Calculations on CaBiPO6 (P312) with r2SCAN meta-GGA yield a bulk modulus B of 117 GPa.

Calculations on Ga4AlP2As3 (Imm2) with DFT (PBEsol) (remark: doubtful) yield a static relative permittivity of 14.0.